Simulation summary

Formula, Space group, Theory, Principal EFG component Vzz at the Cd site [×10²¹ V/m²], Cd-site field-gradient asymmetry parameter
K2Tl2CdF6, C2/m, r²SCAN, 3.20, 0.95